Calculated properties

Ca₂PdO₄ (#65) / MACE-MPA-0 (machine-learned potential) / bulk elastic modulus 94 GPa
LaIr2Al2B (P4/mmm) / HISS / near-Fermi-level density of states (DOS, window half-width ≈ 0.2 eV) 0.290 states/eV per atom
Sc2Co3Ga (R-3m) / PBEsol / lowest Γ-point phonon frequency excluding acoustic modes (imaginary reported as negative) 96.20 cm⁻¹
Zn₅S₃SeTe (#160) / r²SCAN / enthalpy of formation -0.83 eV/atom